| formula | space group | case | functional | remark | result |
|---|---|---|---|---|---|
| GeNO2 | Pm | neutral N vacancy (site 1 of 2), 32-atom cell, from the pure elements | r2SCAN+D3(BJ) | - | energy of formation 4.75 eV |
| tetragonal As1 Fr1 Na2 S4 | I-42m | - | PET-MAD-S 1.6 (machine-learned potential) | - | second-order elastic constant C44 2.28 GPa; VRH Poisson's ratio 0.389; polycrystalline longitudinal elastic wave velocity vl 3.069 km/s; transverse wave speed cT in a polycrystalline solid 1.310 km/s; Debye temperature from elastic constants 142.6 K |
| monoclinic Li1 O6 Ru1 Sc2 | P21/c | neutral Ru vacancy, 40-site supercell, all Δμ = 0 relative to the elemental phases | r2SCAN | not the ground state | energy of formation 8.75 eV |
| tetragonal Hf3 Pd2 Ti1 | P4mm | (110) slab, 4.6 Å slab | MACE-MPA-0 (machine-learned potential) | - | surface energy per unit area 1.63 J m-2 |
| orthorhombic Au3 Ge1 Sn4 Sr2 | C222 | Ag substituting for Au (5-fold site), on 1 of 9 sublattice sites | PBEsol | - | electronic density of states near the Fermi level (within about 0.4 eV) 0.343 states/eV per atom |
| TaMn4Al3 | P4/mmm | - | SOGGA | - | electronic density of states near the Fermi level (within about 0.4 eV) 0.891 states/eV per atom; degree of spin polarisation around EF -54.76 %; maximum local spin moment 2.258 μ_B |
| HfZrAg | P4/nmm | - | PBEsol | - | second-order elastic constant C33 147.4 GPa; second-order elastic constant C44 64.53 GPa; VRH Poisson's ratio 0.324; polycrystalline longitudinal elastic wave velocity vl 4.011 km/s; transverse wave speed cT in a polycrystalline solid 2.046 km/s; Debye temperature from elastic constants 251.1 K |
| tetragonal Au1 Ga2 Mn1 Rh2 Ti2 | P-4m2 | - | r2SCAN+rVV10 | - | mean atomic volume 14.0 Å³/atom |
| rhombohedral C2 Ti1 V2 | R-3m | (11-20) slab, 8.8 Å slab | HSE03 | - | electronic density of states near the Fermi level (within about 0.2 eV) 0.424 states/eV per atom |
| SrPdSb | I41md | (100) surface, 9.0 Å film | r2SCAN+SOC | - | work function φ 3.52 eV |
| tetragonal Cu2 Fe1 Rh1 | I-4m2 | Zn substituting for Fe, on 1 of 8 sublattice sites | PBEsol | - | electronic density of states near the Fermi level (within about 0.4 eV) 0.656 states/eV per atom; degree of spin polarisation around EF -25.74 %; total spin magnetic moment of the cell 24.83 μ_B; maximum local spin moment 2.939 μ_B |
| Zr4ZnN3 | P63/mmc | Mg substituting for Zn, 1 in 6 | PBEsol | - | energy of substitution 0.52 eV |
| tetragonal Fe4 Ni1 Pd4 | I4/mmm | (001) slab, 7.2 Å slab | HISS | doubtful: the run may have ended in a false, metastable or unconverged electronic or spin state | work function φ 4.09 eV |
| trigonal Ag1 Au4 Cu2 Sn5 | P3m1 | neutral Au vacancy (site 4 of 4), 36 atoms per supercell | rev-vdW-DF2 | - | electronic density of states near the Fermi level (within about 0.4 eV) 0.392 states/eV per atom |
| IrSbAs | P21/c | (001) surface, 8.8 Å film | r2SCAN | - | work function φ 4.78 eV |
| cubic Nb1 W3 | Fm-3m | (110) slab, 9.0 Å slab | HSE06 | - | work function φ 4.71 eV |